Computed values

rev-vdW-DF2 run on clean (-111) surface of monoclinic HfO2, ordered monolayer of the sulfonic acid C18H38O3S (R-SO3H → RSO3* + H*, R = octadecyl, H* on a surface anion), packing density 4.58 molecules/nm², 2 per supercell (remark: this kind of calculation missed its lab check; such tilts were far too large) finished: avg. tail tilt vs. surface normal = 40.5 deg
rev-vdW-DF2 run on α-quartz SiO2(0001) surface with a geminal silanol density of 9.7 nm⁻², ordered monolayer of the silanetriol C12H12O3Si (O-H* + R-Si(OH)3 → O-Si(OH)2R* + H2O, R = biphenyl-4-yl), packing density 3.25 molecules/nm², 2 per supercell (remark: this kind of calculation missed its lab check; such tilts were far too large; the silanes aren't cross-linked) finished: avg. tail tilt vs. surface normal = 38.5 deg
rev-vdW-DF2 run on bare α-Al2O3(0001), ordered monolayer of the phosphonic acid C6H7O3P (R-PO(OH)2 → RPO3H* + H*, R = phenyl, H* on a surface anion), 5.11 molecules per nm², 2 per cell (remark: this kind of calculation missed its lab check; such tilts were far too large; protons moved, so the layer isn't quite the equation's product; includes a rearrangement of the surface) finished: avg. tail tilt vs. surface normal = 4.5 deg
rev-vdW-DF2 run on pristine (100) facet of Cu, ordered monolayer of the thiol C8H18S (R-SH → RS* + ½ H2, R = octyl), packing density 4.51 molecules/nm², 2 per supercell (remark: this kind of calculation missed its lab check; without the metal adatoms that real thiolates bind; such tilts were far too large) finished: avg. tail tilt vs. surface normal = 38 deg
rev-vdW-DF2 run on clean (111) facet of Cu2O, ordered monolayer of the phosphonic acid C4H11O3P (R-PO(OH)2 → RPO3H* + H*, R = butyl, H* on a surface anion), packing density 4.84 molecules/nm², 3 per supercell (remark: this kind of calculation missed its lab check; such tilts were far too large; a non-stoichiometric surface may be more stable; not every molecule is bonded to the surface; protons moved, so the layer isn't quite the equation's product; includes a rearrangement of the surface) finished: avg. tail tilt vs. surface normal = 16.7 deg
rev-vdW-DF2 run on pristine (111) facet of Au, ordered monolayer of the thiol C4H10S (R-SH → RS* + ½ H2, R = butyl), packing density 3.92 molecules/nm², 2 per supercell (remark: this kind of calculation missed its lab check; without the metal adatoms that real thiolates bind; such tilts were far too large; without the herringbone reconstruction) finished: avg. tail tilt vs. surface normal = 45 deg
rev-vdW-DF2 run on pristine anatase TiO2(101), ordered monolayer of the sulfonic acid C12H26O3S (R-SO3H → RSO3* + H*, R = dodecyl, H* on a surface anion), packing density 5.17 molecules/nm², 2 per supercell (remark: this kind of calculation missed its lab check; such tilts were far too large) finished: avg. tail tilt vs. surface normal = 25.5 deg
rev-vdW-DF2 run on pristine (0001) facet of Ru, ordered monolayer of the alcohol C12H26O (R-OH → RO* + ½ H2, R = dodecyl), packing density 4.54 molecules/nm², 2 per supercell (remark: this kind of calculation missed its lab check; such tilts were far too large) finished: avg. tail tilt vs. surface normal = 39.5 deg
rev-vdW-DF2 run on pristine (110) facet of W, ordered monolayer of the carboxylic acid C13H10O2 (R-COOH → RCOO* + ½ H2, R = biphenyl-4-yl), packing density 4.72 molecules/nm², 2 per supercell (remark: this kind of calculation missed its lab check; such tilts were far too large) finished: avg. tail tilt vs. surface normal = 0.5 deg
rev-vdW-DF2 run on clean (100) facet of TiN, ordered monolayer of the thiol C11H24OS (R-SH → RS* + ½ H2, R = 11-hydroxyundecyl), packing density 4.48 molecules/nm², 2 per supercell (remark: this kind of calculation missed its lab check; such tilts were far too large) finished: avg. tail tilt vs. surface normal = 40 deg
rev-vdW-DF2 run on H–Si(111) (one H on each surface Si), ordered monolayer of the alkene C12H7F17 (Si-H* + R-CH=CH2 → Si-CH2CH2R*, R = 1H,1H,2H,2H-perfluorodecyl), packing density 3.13 molecules/nm², 2 per supercell (remark: this kind of calculation missed its lab check; such tilts were far too large) finished: avg. tail tilt vs. surface normal = 38 deg
rev-vdW-DF2 run on pristine (110) facet of Mo, ordered monolayer of the alkyne C10H18 (R-C≡CH → RCC* + ½ H2, R = octyl), packing density 4.09 molecules/nm², 2 per supercell (remark: this kind of calculation missed its lab check; such tilts were far too large) finished: avg. tail tilt vs. surface normal = 41.5 deg
rev-vdW-DF2 run on bare wurtzite ZnO(10-10), ordered monolayer of the thiol C4H10S (R-SH → RS* + H*, R = butyl, H* on a surface anion), packing density 4.47 molecules/nm², 3 per supercell (remark: this kind of calculation missed its lab check; such tilts were far too large) finished: avg. tail tilt vs. surface normal = 35.3 deg